crystal & space group & case & lab value & functional & remark & surface energy σ [J m⁻²] \\
\hline
calcite CaCO3 & R-3c & (10-17) surface & CaCO3 (R-3c): surface energy 0.23 J/m² (experimental) & r²SCAN & - & 0.65 \\
Ba3Y4O9 & R3 & (01-12) surface & - & r²SCAN & - & 0.94 \\
LaBi$_2$Te$_4$I & P3m1, trigonal & (10$\bar{1}$2)-oriented surface & - & r2SCAN+rVV10 & may be polar & 0.45 \\
TlCu$_3$In$_6$SiTe$_{13}$ & P1, triclinic & (011)-oriented surface & - & r2SCAN+rVV10 & may be polar & 0.45 \\
Ta$_8$MoGa$_2$Sn & C2/c, monoclinic & (001)-oriented surface & - & r²SCAN & - & 2.16 \\
Ca$_2$(O$_2$)F$_2$ & C2/m, monoclinic & (11$\bar{1}$)-oriented surface & - & r2SCAN+rVV10 & may be polar & 0.73 \\
Fe$_3$Al$_7$N$_{10}$ & R3m, rhombohedral & (11$\bar{2}$0)-oriented surface & - & r²SCAN & - & 2.25 \\
anatase-type ZrO$_2$ & - & (100)-oriented surface & ZrO2 (amorphous): mean surface energy 0.7 J/m² (surface enthalpy, derived from experimental data) & r²SCAN & - & 1.07 \\
Cr3Tc2C4 & P63/mmc & (10-11) surface, no spin & - & r²SCAN & - & 3.30 \\
BaPd$_3$Hf$_4$O$_{12}$ & Im$\bar{3}$, cubic & (110)-oriented surface & - & r2SCAN+rVV10 & - & 1.60 \\
Ba$_3$Tb$_4$O$_9$ & P2$_1$, monoclinic & (100)-oriented surface & - & r²SCAN & - & 0.89 \\
Li$_5$AgIn$_4$Al$_2$Te$_{12}$ & I$\bar{4}$, tetragonal & (110)-oriented surface & - & r²SCAN & perhaps lowered by a distortion & 0.38 \\